* Ge2O6PbSr (Fm-3m, no. 225): HSE06 calculated smallest direct gap 1.901 eV
* ordered Ga2CS0.5Se0.5 (I-4, no. 82): optB88-vdW calculated smallest direct gap 1.474 eV